Relaxed structures from a DFT study of Mg substituting for Ir at the Σ3 (112)[1-10] symmetric tilt grain boundary in CsCl-type IrAl

They can include metastable forms and reference structures, such as a clean host or a free molecule. Learned potentials proposed many of the starting structures, and made any amorphous part.

A periodic cell (Al80Ir79Mg), relaxed in r2SCAN with the first 24 atoms held:
160
Lattice="8.4672 5.1851 0 -8.4672 5.1851 0 0 0 24.7844" pbc="T T T"
Ir -2.117 1.778 0
Ir 2.117 1.778 0
Al -6.35 4.373 0
Al -2.117 4.373 0
Al 2.117 4.373 0
Al 6.35 4.373 0
Ir -2.117 6.963 0
Ir 2.117 6.963 0
Al 0 0.901 1.334
Al -4.234 6.087 1.334
Al 0 6.087 1.334
Al 4.234 6.087 1.334
Ir -4.233 3.48 1.367
Ir 0 3.48 1.367
Ir 4.233 3.48 1.367
Ir 0 8.665 1.367
Al 0 0.901 23.45
Ir -4.233 3.48 23.418
Ir 0 3.48 23.418
Ir 4.233 3.48 23.418
Al -4.234 6.087 23.45
Al 0 6.087 23.45
Al 4.234 6.087 23.45
Ir 0 8.665 23.418
Al -2.116 2.6 2.493
Al 2.117 2.6 2.493
Ir -6.351 5.2 2.523
Ir -2.117 5.201 2.523
Ir 2.116 5.199 2.524
Ir 6.351 5.2 2.524
Al -2.118 7.785 2.494
Al 2.117 7.786 2.493
Al -4.234 4.329 3.742
Al 0 4.329 3.745
Al 4.233 4.33 3.744
Al -0.001 9.514 3.745
Ir 0.001 1.733 3.776
Ir -4.234 6.92 3.779
Ir -0.001 6.918 3.776
Ir 4.233 6.919 3.773
Ir -2.116 3.457 4.975
Ir 2.118 3.458 4.979
Al -6.35 6.046 4.965
Al -2.117 6.046 4.965
Al 2.117 6.048 4.964
Al 6.351 6.048 4.964
Ir -2.118 8.642 4.979
Ir 2.115 8.642 4.976
Al 0.003 2.586 6.192
Al 4.234 2.594 6.208
Ir -4.233 5.177 6.188
Ir 0 5.181 6.194
Ir 4.234 5.179 6.193
Al -0.002 7.771 6.193
Al 4.234 7.771 6.188
Ir 0.001 10.366 6.194
Ir -2.115 1.719 7.41
Ir 2.124 1.716 7.413
Al -6.35 4.318 7.431
Al -2.117 4.318 7.431
Al 2.127 4.315 7.427
Al 6.342 4.315 7.427
Ir -2.122 6.901 7.412
Ir 2.117 6.904 7.41
Al 0.014 0.841 8.646
Ir -4.232 3.44 8.599
Ir -0.004 3.445 8.601
Al -4.233 6.029 8.63
Al -0.01 6.026 8.645
Al 4.234 6.03 8.633
Ir 0.006 8.63 8.602
Ir 4.234 3.425 8.676
Al -2.108 2.589 9.891
Al 2.07 2.601 9.872
Ir -6.301 5.193 9.897
Ir -2.163 5.195 9.896
Ir 2.106 5.174 9.861
Ir 6.364 5.175 9.861
Al -2.069 7.787 9.872
Al 2.109 7.773 9.89
Ir -0.005 1.701 11.017
Al -4.234 4.197 11.032
Ir 0.006 6.886 11.016
Ir 4.234 6.884 11.012
Al -0.014 4.283 11.05
Al 4.234 4.384 11.058
Al 0.012 9.467 11.051
Mg -4.233 6.927 11.191
Ir -2.12 3.394 12.394
Ir 2.085 3.409 12.372
Al -6.444 5.973 12.446
Al -2.021 5.974 12.446
Al 2.11 5.992 12.397
Al 6.359 5.993 12.398
Ir -2.098 8.595 12.372
Ir 2.104 8.577 12.394
Al 4.234 4.235 13.714
Al -4.235 4.287 13.701
Al 0.001 4.288 13.733
Ir -4.234 6.83 13.748
Al -0.004 9.473 13.733
Ir -0.013 1.72 13.775
Ir 0.015 6.904 13.774
Ir 4.235 6.88 13.757
Al -2.129 2.584 14.895
Al 2.128 2.587 14.871
Ir -6.353 5.167 14.93
Ir -2.112 5.168 14.93
Ir 2.121 5.166 14.917
Ir 6.348 5.166 14.919
Al -2.126 7.771 14.871
Al 2.131 7.769 14.895
Al -0.005 0.854 16.144
Al -4.233 6.041 16.146
Al 0.007 6.039 16.144
Al 4.234 6.04 16.138
Ir 0.001 3.45 16.175
Ir -4.232 3.453 16.171
Ir 4.235 3.455 16.168
Ir 0.001 8.635 16.174
Ir -2.117 1.727 17.376
Ir 2.117 1.726 17.371
Al -6.352 4.32 17.366
Al -2.114 4.32 17.366
Al 2.119 4.322 17.358
Al 6.349 4.321 17.359
Ir -2.115 6.911 17.371
Ir 2.119 6.911 17.375
Ir -0.001 0.001 18.591
Al -4.233 2.595 18.591
Al 0.001 2.594 18.591
Al 4.234 2.596 18.587
Ir -4.233 5.187 18.591
Ir 0.002 5.186 18.591
Ir 4.234 5.188 18.594
Al 0 7.779 18.59
Ir -2.117 3.464 19.811
Ir 2.117 3.463 19.808
Al -6.351 6.052 19.818
Al -2.116 6.053 19.818
Al 2.118 6.052 19.821
Al 6.349 6.052 19.821
Ir -2.118 8.648 19.808
Ir 2.117 8.648 19.81
Ir 0 1.736 21.008
Al -4.234 4.333 21.041
Al 0 4.332 21.041
Al 4.233 4.333 21.041
Ir -4.234 6.922 21.007
Ir 0 6.921 21.008
Ir 4.234 6.923 21.01
Al -0.001 9.517 21.04
Al -2.116 2.602 22.292
Al 2.116 2.602 22.291
Ir -6.35 5.203 22.262
Ir -2.117 5.203 22.262
Ir 2.117 5.203 22.262
Ir 6.351 5.202 22.262
Al -2.117 7.787 22.291
Al 2.117 7.787 22.292

A periodic cell (Al80Ir79Mg), relaxed in r2SCAN with the first 24 atoms held:
160
Lattice="8.4672 5.1851 0 -8.4672 5.1851 0 0 0 24.7844" pbc="T T T"
Ir -2.117 1.778 0
Ir 2.117 1.778 0
Al -6.35 4.373 0
Al -2.117 4.373 0
Al 2.117 4.373 0
Al 6.35 4.373 0
Ir -2.117 6.963 0
Ir 2.117 6.963 0
Al 0 0.901 1.334
Al -4.234 6.087 1.334
Al 0 6.087 1.334
Al 4.234 6.087 1.334
Ir -4.233 3.48 1.367
Ir 0 3.48 1.367
Ir 4.233 3.48 1.367
Ir 0 8.665 1.367
Al 0 0.901 23.45
Ir -4.233 3.48 23.418
Ir 0 3.48 23.418
Ir 4.233 3.48 23.418
Al -4.234 6.087 23.45
Al 0 6.087 23.45
Al 4.234 6.087 23.45
Ir 0 8.665 23.418
Al -2.117 2.603 2.491
Al 2.116 2.6 2.494
Ir -6.352 5.2 2.522
Ir -2.118 5.207 2.513
Ir 2.117 5.2 2.522
Ir 6.35 5.202 2.522
Al -2.117 7.786 2.491
Al 2.117 7.785 2.494
Al -4.234 4.333 3.743
Al -0.001 4.333 3.742
Al 4.232 4.329 3.744
Al -0.001 9.514 3.745
Ir -0.001 1.734 3.775
Ir -4.237 6.918 3.777
Ir 0.002 6.919 3.776
Ir 4.234 6.919 3.775
Ir -2.117 3.471 4.959
Ir 2.113 3.456 4.976
Al -6.354 6.045 4.964
Al -2.117 6.049 4.96
Al 2.119 6.045 4.964
Al 6.35 6.056 4.969
Ir -2.118 8.639 4.967
Ir 2.119 8.641 4.975
Al -4.221 2.589 6.193
Al -0.013 2.589 6.193
Ir -4.235 5.181 6.195
Ir 0.001 5.181 6.195
Ir 4.234 5.174 6.187
Al -4.236 7.775 6.203
Al 0.001 7.774 6.203
Ir -0.001 10.359 6.187
Ir -2.117 1.71 7.425
Ir 2.111 1.715 7.404
Al -6.358 4.307 7.427
Al -2.117 4.311 7.414
Al 2.124 4.307 7.427
Al 6.349 4.309 7.398
Ir -2.117 6.901 7.407
Ir 2.122 6.901 7.404
Al 0.03 0.865 8.623
Ir -4.239 3.454 8.615
Ir 0.005 3.454 8.616
Ir 4.255 3.46 8.636
Al -4.242 6.043 8.641
Al 0.009 6.043 8.641
Al 4.203 6.049 8.623
Ir -0.022 8.647 8.635
Al -2.117 2.643 9.889
Al 2.11 2.577 9.901
Ir -6.349 5.164 9.868
Ir -2.117 5.173 9.866
Ir 2.115 5.166 9.869
Mg 6.349 5.201 9.935
Al -2.118 7.719 9.896
Al 2.122 7.763 9.902
Ir -0.034 1.689 11.02
Ir -4.245 6.878 11.028
Ir 0.009 6.878 11.029
Ir 4.267 6.874 11.02
Al -4.239 4.28 11.066
Al 0.002 4.28 11.066
Al 4.177 4.259 11.1
Al 0.053 9.445 11.101
Ir -2.125 3.421 12.405
Ir 2.12 3.412 12.414
Al -6.35 6.003 12.398
Al -2.117 6.006 12.397
Al 2.116 6.003 12.398
Ir -2.121 8.621 12.387
Ir 2.102 8.596 12.416
Al 6.352 6.012 12.49
Al -4.239 4.288 13.73
Al 0.004 4.289 13.73
Al 4.241 4.285 13.742
Al -0.01 9.471 13.743
Ir 0.007 1.709 13.763
Ir -4.224 6.894 13.769
Ir -0.009 6.894 13.77
Ir 4.228 6.893 13.762
Al -2.117 2.588 14.894
Al 2.122 2.585 14.895
Ir -6.352 5.171 14.927
Ir -2.116 5.166 14.922
Ir 2.119 5.172 14.926
Ir 6.351 5.171 14.941
Al -2.117 7.768 14.897
Al 2.113 7.77 14.895
Al 0.005 0.857 16.147
Al -4.234 6.039 16.142
Al 0.001 6.039 16.143
Al 4.23 6.043 16.147
Ir -4.234 3.451 16.175
Ir 0.001 3.451 16.175
Ir 4.237 3.451 16.181
Ir -0.003 8.636 16.181
Ir -2.116 1.726 17.377
Ir 2.118 1.727 17.377
Al -6.351 4.322 17.364
Al -2.116 4.32 17.363
Al 2.117 4.322 17.364
Al 6.35 4.318 17.375
Ir -2.116 6.906 17.376
Ir 2.116 6.912 17.377
Ir 0.001 0.002 18.595
Al -4.234 2.594 18.593
Al 0 2.594 18.593
Al 4.234 2.593 18.595
Ir -4.234 5.186 18.593
Ir 0 5.186 18.593
Ir 4.233 5.187 18.594
Al -0.001 7.778 18.595
Ir -2.117 3.462 19.81
Ir 2.117 3.462 19.811
Al -2.117 6.05 19.823
Al -6.35 6.051 19.823
Al 2.116 6.051 19.823
Al 6.35 6.051 19.823
Ir -2.117 8.646 19.813
Ir 2.116 8.647 19.811
Ir 0 1.736 21.01
Al -4.234 4.332 21.042
Al -0.001 4.332 21.042
Al 4.233 4.332 21.043
Ir -4.234 6.92 21.01
Ir 0 6.921 21.01
Ir 4.233 6.921 21.009
Al 0 9.517 21.043
Al -2.117 2.602 22.293
Al 2.117 2.602 22.293
Ir -6.35 5.202 22.263
Ir -2.117 5.201 22.262
Ir 2.116 5.202 22.263
Ir 6.35 5.202 22.263
Al -2.117 7.786 22.294
Al 2.117 7.787 22.293

A periodic cell (Al80Ir79Mg), relaxed in r2SCAN with the first 24 atoms held:
160
Lattice="8.4672 5.1851 0 -8.4672 5.1851 0 0 0 24.7844" pbc="T T T"
Ir -2.117 1.778 0
Ir 2.117 1.778 0
Al -6.35 4.373 0
Al -2.117 4.373 0
Al 2.117 4.373 0
Al 6.35 4.373 0
Ir -2.117 6.963 0
Ir 2.117 6.963 0
Al 0 0.901 1.334
Al -4.234 6.087 1.334
Al 0 6.087 1.334
Al 4.234 6.087 1.334
Ir -4.233 3.48 1.367
Ir 0 3.48 1.367
Ir 4.233 3.48 1.367
Ir 0 8.665 1.367
Al 0 0.901 23.45
Ir -4.233 3.48 23.418
Ir 0 3.48 23.418
Ir 4.233 3.48 23.418
Al -4.234 6.087 23.45
Al 0 6.087 23.45
Al 4.234 6.087 23.45
Ir 0 8.665 23.418
Al -2.116 2.601 2.49
Al 2.116 2.601 2.49
Ir -6.351 5.201 2.519
Ir -2.117 5.204 2.514
Ir 2.117 5.201 2.519
Ir 6.35 5.203 2.519
Al -2.117 7.788 2.489
Al 2.117 7.786 2.489
Al -4.234 4.332 3.739
Al 0 4.332 3.739
Al 4.233 4.333 3.741
Al 0 9.518 3.741
Ir 0.001 1.735 3.772
Ir -4.235 6.92 3.77
Ir 0.002 6.92 3.77
Ir 4.233 6.92 3.772
Al -2.117 6.045 4.946
Ir -2.117 3.462 4.963
Ir 2.117 3.461 4.969
Al 2.118 6.05 4.961
Al -6.351 6.05 4.961
Al 6.351 6.051 4.958
Ir -2.117 8.646 4.965
Ir 2.117 8.646 4.969
Ir 0 0.001 6.186
Al -4.233 2.592 6.189
Al 0.001 2.592 6.189
Al 4.231 2.591 6.18
Ir -4.235 5.181 6.184
Ir 0.002 5.181 6.184
Ir 4.235 5.186 6.187
Al 0.003 7.776 6.18
Ir -2.115 1.723 7.401
Ir 2.119 1.725 7.405
Al -6.348 4.319 7.415
Al -2.116 4.31 7.412
Al 2.116 4.319 7.415
Al 6.351 4.33 7.42
Ir -2.116 6.896 7.376
Ir 2.117 6.909 7.405
Al -0.011 0.853 8.641
Ir -4.232 3.442 8.607
Ir 0.001 3.443 8.607
Ir 4.24 3.452 8.581
Al -4.23 6.035 8.632
Al -0.002 6.035 8.633
Al 4.247 6.038 8.642
Ir -0.005 8.636 8.581
Ir -2.115 5.143 9.845
Ir -6.339 5.167 9.844
Ir 2.107 5.168 9.846
Al -2.117 7.747 9.793
Al -2.116 2.561 9.89
Al 2.13 2.574 9.898
Ir 6.353 5.134 9.935
Al 2.106 7.759 9.899
Ir 0.019 1.703 11.022
Al 0.001 4.295 11.05
Al 4.146 4.3 10.995
Ir -4.169 6.93 10.98
Ir -0.065 6.931 10.982
Ir 4.218 6.885 11.022
Al 0.088 9.488 10.995
Al -4.237 4.294 11.05
Ir -2.123 3.389 12.393
Ir 2.079 3.45 12.391
Al -2.117 5.874 12.393
Al -6.268 6.038 12.394
Al 2.038 6.038 12.393
Al 6.353 6.053 12.394
Mg -2.117 8.446 12.393
Ir 2.138 8.634 12.392
Al -4.236 4.294 13.736
Al 0.002 4.295 13.737
Ir 0.02 1.704 13.764
Al 4.147 4.3 13.791
Ir -4.167 6.93 13.805
Ir -0.064 6.932 13.805
Ir 4.219 6.886 13.763
Al 0.088 9.489 13.792
Al -2.115 2.562 14.896
Al 2.131 2.575 14.887
Ir -2.114 5.144 14.941
Ir 6.353 5.135 14.851
Ir -6.338 5.169 14.941
Ir 2.108 5.169 14.94
Al 2.107 7.76 14.886
Al -2.116 7.749 14.993
Al -0.01 0.854 16.145
Al 4.248 6.039 16.144
Ir -4.231 3.443 16.178
Ir 0.001 3.443 16.179
Ir 4.241 3.453 16.205
Al -4.229 6.036 16.153
Al 0 6.036 16.153
Ir -0.004 8.637 16.204
Ir -2.115 1.723 17.385
Ir 2.12 1.725 17.38
Al -6.347 4.32 17.37
Al -2.115 4.311 17.374
Al 2.116 4.32 17.37
Al 6.352 4.331 17.366
Ir -2.115 6.897 17.409
Ir 2.117 6.91 17.38
Ir 0 0.001 18.599
Al -4.233 2.592 18.596
Al 0.002 2.592 18.596
Al 4.232 2.591 18.605
Ir -4.234 5.181 18.601
Ir 0.002 5.181 18.602
Ir 4.236 5.187 18.599
Al 0.004 7.776 18.605
Ir -2.116 3.462 19.821
Ir 2.118 3.461 19.816
Al -2.116 6.045 19.839
Al 2.118 6.05 19.824
Al -6.35 6.05 19.824
Al 6.351 6.051 19.827
Ir -2.117 8.646 19.819
Ir 2.118 8.647 19.816
Ir 0.001 1.735 21.012
Al -4.233 4.331 21.045
Al 0 4.331 21.046
Al 4.233 4.332 21.044
Ir -4.235 6.92 21.015
Ir 0.002 6.92 21.015
Ir 4.233 6.92 21.013
Al 0 9.518 21.044
Al -2.116 2.601 22.295
Al 2.116 2.601 22.295
Ir -6.35 5.201 22.265
Ir -2.117 5.203 22.27
Ir 2.117 5.201 22.265
Ir 6.35 5.202 22.266
Al -2.117 7.787 22.295
Al 2.118 7.786 22.295

A slab (Al80Ir79Mg), relaxed in r2SCAN with the first 24 atoms held:
160
Lattice="8.4672 5.1851 0 -8.4672 5.1851 0 0 0 36.31" pbc="T T F"
Al -0.002 0.932 17.431
Ir -4.236 3.514 17.407
Ir -0.002 3.514 17.407
Ir 4.231 3.514 17.407
Al -4.236 6.117 17.431
Al -0.002 6.117 17.431
Al 4.231 6.117 17.431
Ir -0.002 8.699 17.407
Ir -2.119 1.817 18.763
Ir 2.114 1.817 18.763
Al -6.353 4.407 18.77
Al -2.119 4.407 18.77
Al 2.114 4.407 18.77
Al 6.348 4.407 18.77
Ir -2.119 7.002 18.763
Ir 2.114 7.002 18.763
Al -0.002 0.924 20.101
Ir -4.236 3.503 20.126
Ir -0.002 3.503 20.126
Ir 4.231 3.503 20.126
Al -4.236 6.109 20.101
Al -0.002 6.109 20.101
Al 4.231 6.109 20.101
Ir -0.002 8.688 20.126
Mg 4.231 2.848 5.208
Al 2.14 5.945 6.468
Al 6.316 5.941 6.467
Al -6.391 5.968 6.491
Al -2.084 5.968 6.491
Ir -2.117 3.366 6.646
Ir 2.095 3.361 6.614
Ir -2.102 8.547 6.612
Ir 2.111 8.549 6.644
Al -4.238 4.288 7.491
Al -0.016 4.313 7.509
Al 0.008 9.497 7.505
Al 4.231 4.319 7.554
Ir -0.007 1.666 7.685
Ir -4.24 6.823 7.703
Ir 4.231 6.848 7.689
Ir -0.001 6.853 7.687
Al -2.125 2.573 8.921
Al 2.112 2.568 8.918
Al -2.123 7.754 8.916
Al 2.116 7.757 8.921
Ir -6.348 5.172 8.959
Ir -2.132 5.174 8.96
Ir 2.111 5.164 8.955
Ir 6.347 5.164 8.957
Al -0.006 0.875 10.07
Ir 4.228 3.463 10.149
Al -4.239 6.051 10.102
Al -0.003 6.059 10.07
Al 4.23 6.06 10.076
Ir -4.24 3.478 10.158
Ir -0.008 3.476 10.152
Ir -0.003 8.661 10.153
Al -6.356 4.332 11.349
Al -2.12 4.332 11.349
Al 2.113 4.333 11.345
Al 6.345 4.333 11.345
Ir -2.122 1.738 11.372
Ir 2.109 1.738 11.372
Ir -2.12 6.923 11.371
Ir 2.112 6.923 11.372
Ir -0.006 0.03 12.584
Al -4.237 2.619 12.554
Al -0.006 2.621 12.552
Al 4.229 2.619 12.555
Ir -4.239 5.214 12.594
Ir -0.004 5.215 12.584
Ir 4.229 5.213 12.584
Al -0.002 7.805 12.552
Ir -2.121 3.488 13.801
Ir 2.113 3.487 13.797
Al -6.356 6.077 13.803
Al -2.12 6.076 13.803
Al 2.114 6.076 13.802
Al 6.346 6.077 13.802
Ir -2.121 8.672 13.796
Ir 2.113 8.672 13.8
Ir -0.004 1.77 14.998
Al -4.237 4.362 15.021
Al -0.004 4.362 15.017
Al 4.23 4.362 15.018
Ir -4.237 6.955 15
Ir -0.003 6.955 14.998
Ir 4.23 6.954 14.999
Al -0.004 9.548 15.017
Ir -6.354 5.231 16.249
Ir -2.119 5.232 16.25
Ir 2.114 5.231 16.248
Ir 6.348 5.231 16.248
Al -2.12 2.633 16.273
Al 2.114 2.633 16.271
Al -2.119 7.818 16.272
Al 2.114 7.818 16.272
Al -2.119 2.626 21.268
Al 2.115 2.625 21.27
Ir -6.352 5.225 21.28
Ir -2.121 5.226 21.278
Ir 2.114 5.226 21.28
Ir 6.348 5.226 21.28
Al -2.12 7.81 21.27
Al 2.114 7.811 21.268
Ir -0.001 1.752 22.532
Al -0.003 4.348 22.511
Al -4.237 4.353 22.523
Al 4.23 4.351 22.513
Ir -4.237 6.941 22.535
Ir -0.007 6.937 22.532
Ir 4.23 6.941 22.529
Al -0.004 9.533 22.511
Ir -2.119 3.48 23.723
Ir 2.116 3.485 23.729
Al -6.348 6.065 23.747
Al -2.126 6.065 23.747
Al 2.113 6.068 23.747
Al 6.347 6.068 23.747
Ir -2.125 8.669 23.729
Ir 2.11 8.665 23.724
Ir -0.008 5.185 24.939
Ir 4.229 5.187 24.948
Ir 8.465 5.184 24.94
Al -4.237 2.601 24.957
Al 0.005 2.594 24.964
Al 4.229 2.601 24.982
Ir -4.238 5.191 24.954
Al -0.011 7.778 24.964
Ir -2.12 1.734 26.163
Ir 2.127 1.733 26.156
Al -6.349 4.325 26.226
Al -2.125 4.325 26.226
Al 2.124 4.324 26.237
Al 6.336 4.324 26.237
Ir -2.137 6.918 26.157
Ir 2.113 6.919 26.162
Ir -4.238 3.443 27.328
Ir 0.001 3.434 27.337
Ir -0.01 8.619 27.337
Al -0.01 0.839 27.369
Ir 4.229 3.393 27.424
Al 0.002 6.024 27.368
Al 4.229 6.044 27.395
Al -4.236 6.058 27.564
Ir -6.339 5.125 28.61
Ir -2.132 5.125 28.611
Ir 2.106 5.079 28.649
Ir 6.355 5.076 28.646
Al 2.136 2.512 28.737
Al -2.144 7.695 28.737
Al -2.101 2.559 28.797
Al 2.096 7.746 28.799
Ir 0.02 1.625 29.636
Ir -0.025 6.81 29.636
Al -4.235 4.314 29.721
Al 4.23 4.476 29.73
Ir 4.232 6.934 29.662
Al -0.016 4.213 29.814
Al 0.01 9.398 29.812

A slab (Al80Ir79Mg), relaxed in r2SCAN with the first 24 atoms held:
160
Lattice="8.4672 5.1851 0 -8.4672 5.1851 0 0 0 36.31" pbc="T T F"
Al -0.002 0.932 17.431
Ir -4.236 3.514 17.407
Ir -0.002 3.514 17.407
Ir 4.231 3.514 17.407
Al -4.236 6.117 17.431
Al -0.002 6.117 17.431
Al 4.231 6.117 17.431
Ir -0.002 8.699 17.407
Ir -2.119 1.817 18.763
Ir 2.114 1.817 18.763
Al -6.353 4.407 18.77
Al -2.119 4.407 18.77
Al 2.114 4.407 18.77
Al 6.348 4.407 18.77
Ir -2.119 7.002 18.763
Ir 2.114 7.002 18.763
Al -0.002 0.924 20.101
Ir -4.236 3.503 20.126
Ir -0.002 3.503 20.126
Ir 4.231 3.503 20.126
Al -4.236 6.109 20.101
Al -0.002 6.109 20.101
Al 4.231 6.109 20.101
Ir -0.002 8.688 20.126
Al -6.35 5.966 6.5
Al -2.117 5.966 6.5
Al 2.117 5.966 6.5
Al 6.35 5.966 6.5
Ir -2.118 3.37 6.652
Ir 2.115 3.369 6.652
Ir -2.118 8.555 6.652
Ir 2.115 8.555 6.652
Al -4.236 4.299 7.506
Al -0.003 4.299 7.506
Al 4.231 4.299 7.506
Al -0.003 9.484 7.506
Ir 0 1.658 7.676
Ir -4.234 6.843 7.676
Ir 0 6.843 7.676
Ir 4.233 6.843 7.676
Al -2.12 2.575 8.923
Al 2.113 2.575 8.923
Al -2.12 7.76 8.923
Al 2.114 7.76 8.923
Ir -6.355 5.171 8.964
Ir -2.121 5.171 8.964
Ir 2.112 5.171 8.963
Ir 6.346 5.171 8.963
Al -0.004 0.876 10.071
Al -4.237 6.061 10.071
Al -0.004 6.061 10.071
Al 4.23 6.061 10.071
Ir -4.238 3.475 10.155
Ir -0.005 3.474 10.155
Ir 4.229 3.474 10.155
Ir -0.005 8.66 10.155
Al -6.354 4.333 11.35
Al -2.12 4.333 11.35
Al 2.113 4.333 11.349
Al 6.347 4.333 11.349
Ir -2.121 1.738 11.372
Ir 2.112 1.738 11.372
Ir -2.121 6.923 11.372
Ir 2.112 6.923 11.372
Ir -0.005 0.031 12.587
Al -4.237 2.62 12.554
Al -0.004 2.62 12.553
Al 4.23 2.62 12.553
Ir -4.238 5.216 12.587
Ir -0.005 5.216 12.587
Ir 4.229 5.216 12.587
Al -0.004 7.805 12.553
Ir -2.121 3.487 13.798
Ir 2.113 3.487 13.798
Al -6.354 6.077 13.803
Al -2.12 6.077 13.803
Al 2.113 6.077 13.802
Al 6.347 6.077 13.803
Ir -2.121 8.672 13.798
Ir 2.113 8.672 13.798
Ir -0.004 1.771 14.999
Al -4.237 4.363 15.018
Al -0.004 4.363 15.018
Al 4.23 4.363 15.017
Ir -4.237 6.956 14.999
Ir -0.003 6.955 14.999
Ir 4.23 6.955 14.999
Al -0.003 9.548 15.018
Ir -6.353 5.231 16.248
Ir -2.12 5.231 16.248
Ir 2.114 5.231 16.248
Ir 6.348 5.231 16.249
Al -2.12 2.633 16.273
Al 2.114 2.633 16.272
Al -2.119 7.818 16.272
Al 2.114 7.818 16.272
Al -2.119 2.626 21.268
Al 2.114 2.625 21.271
Ir -6.353 5.226 21.281
Ir -2.12 5.227 21.278
Ir 2.113 5.225 21.281
Ir 6.349 5.224 21.281
Al -2.12 7.81 21.27
Al 2.114 7.811 21.269
Ir -0.003 1.752 22.535
Al -4.237 4.35 22.515
Al -0.003 4.347 22.514
Al 4.23 4.348 22.51
Ir -4.237 6.939 22.538
Ir -0.005 6.936 22.535
Ir 4.231 6.941 22.524
Al -0.004 9.532 22.514
Ir -2.121 3.484 23.722
Ir 2.112 3.481 23.734
Al -6.353 6.065 23.748
Al -2.121 6.065 23.747
Al 2.112 6.068 23.747
Al 6.349 6.068 23.746
Ir -2.121 8.666 23.734
Ir 2.112 8.668 23.724
Ir -8.466 5.184 24.949
Ir -0.01 5.184 24.949
Ir 4.229 5.189 24.932
Al -4.237 2.594 24.95
Al -0.004 2.595 24.967
Al 4.229 2.602 24.978
Ir -4.238 5.188 24.951
Al -0.003 7.78 24.967
Ir -2.122 1.739 26.157
Ir 2.113 1.729 26.167
Al -6.344 4.33 26.248
Al -2.131 4.33 26.247
Al 2.119 4.327 26.236
Al 6.341 4.327 26.236
Ir -2.123 6.915 26.167
Ir 2.113 6.924 26.157
Ir -4.238 3.421 27.331
Ir -0.025 3.443 27.349
Ir 0.017 8.627 27.348
Al -0.008 0.831 27.392
Ir 4.229 3.373 27.395
Al -0.002 6.016 27.391
Al 4.229 5.997 27.365
Al -4.238 6.021 27.458
Ir 2.111 5.082 28.635
Ir 6.347 5.077 28.633
Al 2.091 2.562 28.716
Ir -6.271 5.144 28.682
Ir -2.206 5.144 28.682
Al -2.099 7.745 28.714
Al -2.108 2.533 28.8
Al 2.102 7.719 28.807
Ir 4.233 6.765 29.636
Ir 0.015 1.64 29.651
Ir -0.023 6.825 29.651
Al -4.238 4.028 29.754
Al -0.015 4.236 29.811
Al 0.006 9.421 29.81
Al 4.229 4.272 29.875
Mg -4.234 6.665 30.299
